Simulation summary

Calculations on an O atom (bonded to 2 In and 1 Ga; 3.32 Å from the defect) at interstitial H (charge -1; as a hydroxyl; nearest metals Zn at 2.5 Å, In at 2.6 Å, In at 2.6 Å, Zn at 2.9 Å and Ga at 3.0 Å) in amorphous phase of In-Ga-Zn-O with 2:2:1 cation stoichiometry with r2SCAN meta-GGA (remark: such values missed their lab check; a learned potential made the glass; metals trap two of the electrons, and in HSE06 such forms are almost never as stable as charge +1; includes a lasting rearrangement of the glass) yield a nuclear quadrupole coupling constant C_Q of ¹⁷O of 5.96 MHz and an EFG tensor asymmetry of 0.15.

With HSE06 on r2SCAN geometries, we obtain for a Ga atom (bonded to 4 O; 3.90 Å from the defect) at an O vacancy (charge +2; the missing O was bonded to 2 In and 1 Zn; nearest metals In at 2.0 Å, In at 2.1 Å, Zn at 2.3 Å, Ga at 3.1 Å and Zn at 3.2 Å) in low-density a-InGaZnO₄ (ρ = 5.24 g/cm³) (remark: such values missed their lab check; a learned potential made the glass; includes a lasting rearrangement of the glass) a ⁷¹Ga C_Q of 25.5 MHz.

With rev-vdW-DF2, we obtain for a supported Al_3 cluster on bare MgO(100) (most stable configuration found, no reaction with the surface) (remark: the same calculation in r2SCAN+rVV10 missed its lab check) an average adatom–adatom binding energy per atom of the cluster, isolated-adatom reference (positive = attractive) of 0.80 eV, an energy to remove one atom from the cluster as an isolated adatom of 1.19 eV, an E/atom above the bulk metal of 1.31 eV and a binding energy per atom relative to free atoms (positive = bound) of 2.04 eV.

With HSE06 on r2SCAN+rVV10 geometries, we obtain for a 3-layer stack of MoSi2N4 in AbBcBbA CaAbAaC AcCbCcA stacking (anion positions in capital letters, lowest atomic plane first) (remark: not checked against measurements) a difference in mean electrostatic potential at the atomic sites (layer 2 minus layer 1, counted from the bottom) of -117.0 mV and a difference in mean electrostatic potential at the atomic sites (layer 3 minus layer 2, counted from the bottom) of -5.2 mV.

With ωB97M-V//ωB97X-D3(BJ), we obtain for the reaction PbCl₃(g) + e⁻ → PbCl₂⁺(g) + Cl⁻(g) + e⁻ (remark: not checked against measurements) a thermodynamic threshold energy at 0 K of 7.48 eV.

Calculations on anatase-type TiO₂ with Ti-site co-doping by 1 Sc and 1 V per 16 formula units (lowest-energy configuration found, zero stress, space group P1, axes of the ideal anatase cell with a ≤ b) with GGA-PBEsol (remark: not checked against measurements; the cell is polar, so this may be a frozen ferroelectric's response; includes local shifts around the defects) yield a P_ion (formal charges) of 4.6 μC/cm2.

Calculations on gaseous InMe(NEtMe)⁺ (singlet, cation of: (ethylmethylamido)(methyl)indium) with ωB97X-D3(BJ) yield a distance between the central In atom and a coordinating C atom of 2.071 Å, an In–N interatomic distance of 1.934 Å and a C–In–N valence angle of 178 °.

With HSE06 on r2SCAN geometries, we obtain for a Ga atom (bonded to 4 O at 1.78 to 1.90 Å) in amorphous phase of In-Ga-Zn-O with 3:2:1 cation stoichiometry (quenched, defect-free, sample ID 2) (remark: such values missed their lab check; a learned potential made the glass) a ⁷¹Ga C_Q of -23.3 MHz.

With scalar-relativistic MP2, we obtain for a neutral Al atom interacting with a neutral Ag atom in vacuum (lowest electronic state found, head-on collision, vs. center-of-mass energy) (remark: not checked against measurements) a classical turning point at 1000 eV of 0.525 Å and a classical turning point at 3000 eV of 0.3546 Å.

With HISS, we obtain for a Si dangling bond (backed by three Si, a centre of the Pb family) near the interface of SiO2 on Si(110) (0.9 Å into the Si from interface 1, total charge 0, reaction: Si• + NH3 → Si-NH2 + H) (remark: one path at one site in one model; the released atom ends up bonded, not free; an end point may not be fully relaxed; not checked against measurements) a relative energy of the final state (zero: separated neutral dangling bond and NH₃ gas molecule) of 0.58 eV.

Calculations on *CH₃C → *CH₂C + *H over Co(0001) with rev-vdW-DF2 (remark: not checked against measurements) yield a surface reaction energy ΔE, each adsorbate in its own cell of 0.16 eV.

With r2SCAN meta-GGA, we obtain for Mo (space group Im3̄m) (tensile axis [111], superimposed isotropic tension held at 2 GPa, remaining stresses relaxed, with the hydrostatically expanded crystal as the stress and strain reference) (remark: not checked against measurements; in r2SCAN an instability sets in before the peak) an ideal strength in tension (first peak of the true stress vs. strain curve) of 31.3 GPa and an engineering strain corresponding to the ideal tensile strength of 25 %.

Calculations on the reaction Si-O + H2O → Si-OH + H-O of one molecule with one Si-O bond in porous carbon-doped oxide (SiCOH) with a methyl-to-silicon ratio of 2:3 (Si₂₇C₁₈O₄₅H₅₄ supercell) (for a single site chosen for its low-energy product, bond length 1.63 Å, the Si under attack bound to 3 O and 1 C and the departing O to 2 Si at 160° to that bond) with PBE0-D3(BJ) on r2SCAN+rVV10 geometries (remark: the same calculation in r2SCAN+rVV10 missed its lab check on reaction energies; the glass is a bond-switching model) yield a reaction energy relative to the gas-phase molecule and the pristine glass (negative = exothermic) of -0.33 eV.

Calculations on the gas-phase dissociative ionization e⁻ + TaF2Cl3 → TaF2Cl2⁺ + Cl + 2 e⁻ with r2SCAN-D4//ωB97X-D3(BJ) (remark: not checked against measurements) yield a thermodynamic threshold energy at 0 K of 11.41 eV.

Calculations on hexafluoroacetylacetone (enol) adsorbed on bare anatase TiO2(101) (coverage 0.86 per nm², reacted: split into C5HO2F6 (on Ti) and H (on O), 1 O-H bond opened) with ωB97M-V//r2SCAN+rVV10 (remark: not checked against measurements; other products may be lower) yield an E_ads for reactive adsorption from the gas phase (negative if exothermic) of -1.57 eV.

With ωB97M-V//ωB97X-D3(BJ), we obtain for the gas-phase dissociation CuMe⁺ → Cu⁺ + CH3 (remark: not checked against measurements) a fragmentation energy at 0 K of 1.56 eV.

Calculations on the reaction HCHO* → CH2* + O* on Si-terminated tetragonal WSi2(112) with optB88-vdW//rev-vdW-DF2 (remark: not checked against measurements; the surface itself rearranges) yield a surface reaction energy ΔE, each adsorbate in its own cell of -0.89 eV.

With GGA-PBEsol, we obtain for randomly distributed substitutional Si on Mo sites in Mo₂N (space group I4₁/amd) (6.2 defects per 100 lattice sites, i.e. 9% of the Mo sublattice) (remark: the perfect host distorts too; even the perfect host changes shape in PBEsol, so it may not keep this structure; a cell changed shape, which a film might not allow) a typical Si–Si NN distance of 3.19 Å, a typical distance d(Si–N) to the closest N atom of 1.89 Å, a typical distance d(Si–Mo) to the closest Mo atom of 2.52 Å, a typical N–N NN distance of 2.74 Å, a typical distance d(N–Mo) to the closest Mo atom of 2.08 Å and a typical Mo–Mo NN distance of 2.72 Å.

With LDA on r2SCAN+rVV10 geometries, we obtain for the (213̄0)-plane 180° domain wall of wz-Al₀.₈₃₃Ga₀.₁₆₇N (array of kinks spaced 2.5 cells apart on an IDB*, wall moves as the kinks move, one random distribution of the atoms over 216 sites) (remark: not checked against measurements) an E_DW of 323 mJ/m².

Calculations on the initial uptake of bis(ethylcyclopentadienyl)ruthenium after the inhibitor methoxytrimethylsilane (100 Pa; a full layer wherever it stays) on bare Ru(0001) vs. amorphous Si₃N₄ (4.3 nm⁻² NH₂, 4.3 nm⁻² NH) (precursor partial pressure 10 Pa) with transition-state theory on optB88-vdW//r2SCAN+rVV10 (no better than guessing on published processes) (remark: r2SCAN+rVV10 missed its lab check on sticking probabilities; first steps on ideal surfaces, not a film's selectivity; one patch of a glass that a learned potential made; the slab has a lower form; this approach missed its lab check on selectivity; uptake on Ru(0001) is rough; uptake on Si3N4 is rough) yield a log10 of the Ru(0001)/Si₃N₄ uptake rate ratio at 150 °C of 9.9, a log10 of the Ru(0001)/Si₃N₄ uptake rate ratio at 250 °C of 7.9 and a log10 of the Ru(0001)/Si₃N₄ uptake rate ratio at 350 °C of 6.7.

With RPBE ΔSCF on r2SCAN+rVV10 geometries, we obtain for a surface O atom (bonded to Ru, and to B of the adsorbate; 0.9 Å above the adsorbate-free surface's top heavy atom) beside reacted BH3 (split into BH2 (on O and Ru) and H (on Ru)) on 0.25 ML O(hcp)/Ru(0001)-(2×2) (adsorbed at a surface density of 0.99 × 10¹⁴ per cm²) (remark: its lab check passed, but had no case like this; other products may be lower) an O 1s binding energy (referenced to the Fermi level, calibrated to one measured line) of 529.44 eV.

Calculations on SiCl₃I(ads) → SiCl₃(ads) + I(ads) on TiSi₂(111) (C54 phase, Si termination, Si precoverage 8.8 nm⁻²) (lateral cell area: 1.36 nm²) with harmonic transition-state theory on RPBE//rev-vdW-DF2 (remark: the reactant is unbound in this method, so this means little) yield a base-10 logarithm of the forward reaction rate constant in s⁻¹ at 200 °C of 4.4, a base-10 logarithm of the forward reaction rate constant in s⁻¹ at 300 °C of 5.8 and a base-10 logarithm of the forward reaction rate constant in s⁻¹ at 400 °C of 6.8.

With HSE06 hybrid DFT, we obtain for a substitutional chlorine dopant in diamond (C) (charge state +1) (remark: from a small supercell, whose images affect the defect strongly) a nearest-neighbor Cl–C distance (3 C atoms) of 1.72 Å, a radial force constant k_r between Cl and each of its 3 nearest C neighbours of 10.3 eV/Å², a distance between Cl and its 4th closest C neighbour of 2.01 Å and a Cl–C stretching force constant for the 4th nearest C atom of 10.1 eV/Å².

Calculations on Al on Si's site next to interstitial C in diamond cubic Si (space group Fd-3m) (charge 0, C2v symmetry) with r2SCAN meta-GGA yield a mean C–Si distance over 2 neighbors of the defect C atom in a 64-site cell with one k-point of 1.809 Å, a length of the Al–C bond at the defect center in a supercell of 64 lattice sites with single-k-point sampling of 1.879 Å and a net integrated spin magnetization of 1 μB.